Computed values

Compound; Symmetry; System; experimental value; Method; Remark; Result
Rb2NaAlCl6; #225; -; -; LDA; -; computed direct band gap 4.227 eV
Ca2P2O7; #12; -; -; BEEF-vdW; -; "isotropic aggregate VS 3.942 km/s; Debye characteristic temperature from elastic data 548.3 K"
TaNbO2Br4I2; Cm; -; -; rVV10; doubtful: the cell and its end members may not have kept one structure; alloy formation enthalpy from the C2/m parent compounds NbOBr2I and TaOBr2I -0.089 meV/atom
In2AsN; #123; P = 6 GPa; -; r²SCAN; -; average volume per atom 17 Å3/atom
BaMn2PbGe; Cmcm; -; -; MACE-MPA-0 (machine-learned potential); not the ground state; Debye characteristic temperature from elastic data 207.9 K
Ta2P3; #187; in the Mo2P3 lattice; -; GGA-PBEsol; -; "ρab (phonon-limited, 300 K) 47.14 μΩ·cm; ρph(300 K) along c 50.41 μΩ·cm; λep 0.463; electron mean free path at 300 K 4.337 nm"
HfNb2N; #129; -; -; HSE12s; -; computed energy gap 0.0 eV
Nb3VO10; Pm; -; -; HSE06+D3(BJ); -; me* 1.73 m_0
AlN; #216; biaxial ε∥ = +1%, (001) plane; unstrained AlN (zincblende, F-43m): band gap 5.34 eV; HSE03; -; computed energy gap 4.2 eV
AlB2P2As; #119; biaxial ε∥ = -1.5%, (100) plane; -; r²SCAN; -; "strain energy per atom 6.939 meV/atom; mean in-plane stress (negative in compression) -4.924 GPa"
Ga2NSb; #26; P = 8 GPa; -; GGA-PBEsol; -; computed energy gap 0.0 eV
AgPt3; #47; in the RhPt3 lattice; -; r2SCAN-L; -; computed energy gap 0.0 eV
Sr2ThAg2S5; #12; -; -; GGA-PBEsol; -; average volume per atom 23 Å3/atom
BaCu2As2; #123; -; -; GGA-PBEsol; -; "density of states within about 0.2 eV of the Fermi energy 0.390 states/eV per atom; unscreened plasma energy averaged over polarisation directions 4.678 eV; ab-plane unscreened plasma frequency 4.752 eV; c-axis Drude plasma frequency 4.527 eV; ρ0λ averaged over transport directions 15.51 10⁻¹⁶ Ω m²; ρ0λ within the basal plane 14.96 10⁻¹⁶ Ω m²"
TaRhPdAg; #47; -; -; TPSS; doubtful: it includes the strain energy of another functional's geometry; E_form -0.1 eV/atom
CaZnP; #12; ε_[010] = +2%, uniaxial; -; GGA-PBEsol; -; average volume per atom 21 Å3/atom
A15 V3Ir; -; shear strain of +1.5% between the [001] and [110] directions; -; HSE; -; frequency of the lowest Γ-point optical mode (negative values denote imaginary frequencies) 147.9 1/cm
Ti4Zn; #139; +2.4% (100) biaxial strain, out-of-plane dimension fixed; -; HSEsol; -; "density of states within about 0.2 eV of the Fermi energy 0.770 states/eV per atom; strain energy per atom 17.45 meV/atom; mean in-plane stress (negative in compression) 6.702 GPa"
Ga2B2NAs3; #8; -; -; HSE; -; computed energy gap 0.0 eV
Ti2Se3; #167; biaxial ε∥ = +1%, (0001) plane; -; HSE; doubtful; computed direct band gap 1.009 eV
C16 RhZr2; -; -; -; r²SCAN; -; average volume per atom 20 Å3/atom
GaAl2Sb3; #44; -; -; PET-OMAD-S (machine-learned potential); -; average volume per atom 29 Å3/atom
C6N6O3; #176; P = 2 GPa; -; MACE-MPA-0+D3(BJ) (machine-learned potential); doubtful: it relaxed to a cell whose proportions differ from the given one's by over 8%; average volume per atom 12 Å3/atom
SnGe9; Cm; -; -; GGA-PBEsol; -; incompressibility 64 GPa
K2AgIrCl6; #164; -; -; SCAN; -; reciprocal of the direction-averaged inverse hole effective mass 1.997 m_0
Na2Li2CaP2; R-3m; on the lattice of Na2Li2SrP2; -; r2SCAN+D3(BJ)-ATM; without LO-TO splitting; highest optical phonon frequency at Γ 394 1/cm
In3Al2P4Sb; #160; +4.5% (0001) biaxial strain, out-of-plane dimension fixed; -; GGA-PBEsol; without LO-TO splitting; highest optical phonon frequency at Γ 402 1/cm
Ni3AuSn2; #164; -; -; HSE; -; computed energy gap 0.0 eV
AlGaN2; #115; -; -; GGA-PBEsol; -; average volume per atom 11 Å3/atom
Al2GeS; #122; biaxial ε∥ = -1.5%, (110) plane; -; HSE; -; frequency of the lowest Γ-point optical mode (negative values denote imaginary frequencies) 97.42 1/cm
Zn9Al2Ga; #2; -; -; GGA-PBEsol; -; avg. distance from Ga to its 12 NNs 2.783 angstrom
Sr4Zn; #221; in the Sr4Ag lattice; -; r²SCAN; -; ρ(300 K) 62 μΩ·cm